DFT results

Q: What does PBEsol ΔSCF on r2SCAN+rVV10 geometries give for an F atom (bonded to N; one of 3 alike) of intact adsorbed NF3 on fluorinated monoclinic HfO2(001), with 7.6 bridging F per nm² (coverage 0.95 per nm²) (remark: not checked against measurements; one of several forms of this termination; the surface is metastable, as it has a lower form; at best metastable, as a reacted form is lower; less sure, as electrons probably drifted into a level that the hole pulls down)?
A: The F 1s BE shift (reference: F attached to N in NF₃ vapor) is -0.62 eV.